DFT results

optB86b-vdW run on SnSSe, 2D sheet, bilayer, 180° twist, S on top of Se (remark: doubtful) finished: EA = 5.29 eV
PBE run on K₂PtSeS (space group Pmmn), 2:2 superlattice finished: V/N = 26.6 Å3/atom
PBE+D3(BJ) run on VS₂, 2D sheet, parallel bilayer, S-on-S stacking finished: density of electronic states g(E) within roughly 0.2 eV on either side of the Fermi level = 0.699 states/eV per atom, interlayer binding energy Eb of the two sheets = 0.401 J m⁻²
PBE+D3(BJ) run on InScSTe2, sheet, two layers, turned 180°, S over a deeper Te (remark: doubtful) finished: EA = 4.66 eV
PBEsol run on Ga₄N₂AsP (space group P2₁), 2:2 superlattice finished: V/N = 15.7 Å3/atom
PBE run on ordered Sc₀.₅Al₀.₂₅Ga₀.₂₅N (space group P4/mmm), 1:1 superlattice finished: mass density = 4.790 g cm⁻³, mean NN distance = 2.151 angstrom, unit-cell edge length a = 3.091 angstrom, cell length c = 8.804 angstrom, average distance from Ga to its 6 nearest neighbors = 2.220 angstrom, average distance from Al to its 6 nearest neighbors = 2.162 angstrom
Stillinger-Weber (force field) run on ordered ZnTe₀.₅Se₀.₅ (space group P3m1) finished: elastic stiffness constant C44 = 28.31 GPa, highest phonon frequency at q = 0 for the cell used in the calculation = 314.3 1/cm, VRH Poisson's ratio = 0.316, longitudinal acoustic velocity (polycrystalline average) = 4.722 km s⁻¹, transverse sound velocity vt of the polycrystalline aggregate = 2.448 km s⁻¹, Debye characteristic temperature from elastic data = 276.6 K
HSE06 run on CoI2, sheet (remark: doubtful: this k-mesh is coarse for a metal) finished: workfunction = 5.37 eV